substitutional Hf at a site 2.2 Å below the W(110) surface by RPBE on rescaled rev-vdW-DF2 geometries (remark: the same calculation in rev-vdW-DF2 missed its lab check on pure metals) -> E_sub (Hf replacing W, solid Hf and W as references) -0.15 eV, energy of segregation from the corresponding site 4.4 Å deep to this site (negative if favorable) 0.06 eV